{"formula": "TbRu2B2", "sg": "#139", "case": "-1.5% strain along the [110] axis, no transverse cell relaxation", "xc": "HSEsol", "computed bandgap [eV]": 0.00}
{"formula": "SrAl2C2", "sg": "P-3m1", "case": "+2.4% biaxial strain in the (0001) plane", "xc": "HSE06 hybrid DFT", "computed bandgap [eV]": 1.15}
{"formula": "AgCuGa2Se4", "sg": "#82", "case": "external pressure of 6 GPa", "xc": "HISS", "computed bandgap [eV]": 2.18}
{"formula": "In3GaP2Sb2", "sg": "C2", "case": "+3% biaxial strain in the (100) plane", "xc": "GW (G0W0 from r2SCAN)", "computed bandgap [eV]": 0.47}
{"formula": "Cd2Zn2S3Se", "sg": "Amm2", "xc": "LAK", "computed bandgap [eV]": 1.92}
{"formula": "TiNbAu", "sg": "#129", "case": "+2.4% strain applied along the [100] axis", "xc": "MS1", "computed bandgap [eV]": 0.00}
{"formula": "Zr2Nb2CN3", "sg": "P4mm", "xc": "HSE06 hybrid DFT", "computed bandgap [eV]": 0.00}
{"formula": "ordered Mg0.875Cd0.125O", "sg": "#47", "case": "keeping the Mg7ZnO8 lattice", "xc": "HSE06 hybrid DFT", "computed bandgap [eV]": 5.03}